## 4H-SiC, vacancy-C pair ($\mathrm{Va_{Si}}$–$\mathrm{C_{Si}}$), 4H polytype, charge -3, spin 1/2, on the hexagonal site of Si and the quasi-cubic site of Si, about Cs symmetry, nucleus: C with 4 Si at 1.87 to 1.91 Å, 2.91 Å from the atom with the most spin, mean of 2 alike
r2SCAN on HSE06 geometries results
remark: in a test radical the isotropic part was over 25% off the all-electron value
isotropic ¹³C hyperfine coupling a: 24.2 MHz
axial ¹³C hyperfine coupling b (A∥ = a + 2b): 3.57 MHz